r2SCAN predicts that Y4AuGe8 (Pmm2) has a CIE L* of 79, a redness (a*) of 1, a CIELAB b* of 3 and a C* of 4.
r2SCAN gives YAu₄Zn₂ intermetallic (I4/mmm) a CIE L* of 81, a redness (a*) of 0.00, a CIELAB b* of 5 and a C* of 5.
r2SCAN predicts that Ca₃Rh₂Cu intermetallic (P4/mmm) has a CIE L* of 84, a redness (a*) of 0.00, a CIELAB b* of 7 and a C* of 7.
r2SCAN predicts that CaRh₂GaSi (calcium rhodium gallium silicide) (I4mm) has a CIE L* of 76, a redness (a*) of 1, a CIELAB b* of 3 and a C* of 3.
r2SCAN predicts that Sc3Ru2Zn (P-3m1) has a CIE L* of 74, a redness (a*) of 0.00, a CIELAB b* of 4 and a C* of 4.
r2SCAN gives Sr2CaPd4Ga3 (P-4m2) a CIE L* of 79, a redness (a*) of 2, a CIELAB b* of 12 and a C* of 12.
r2SCAN gives Fe4Pd5Ag (P4/mmm) a CIE L* of 81, a redness (a*) of 1, a CIELAB b* of 3 and a C* of 3.
r2SCAN gives Cu₇Au₃Ga₄ intermetallic (C2/m) a CIE L* of 83, a redness (a*) of 2, a CIELAB b* of 6 and a C* of 6.